Computed values

With r2SCAN, we obtain for Mg3TiCoRh3 (#24) an E_form of -0.50 eV/atom.
With PET-MAD-S 1.6 (machine-learned potential), we obtain for Cs2PdH6 (#225) an E_form of -0.25 eV/atom.